PBEsol on HSE06 geometries run on 4H-SiC (P63mc), O on C's site next to a vacancy of C, 4H polytype, charge +1, spin 1/2, on the hexagonal site of C and the quasi-cubic site of C, about Cs symmetry finished: net spin on all the C atoms = 0.37 electrons, net spin on all the O atoms = 0.00 electrons, net spin on all the Si atoms = 0.64 electrons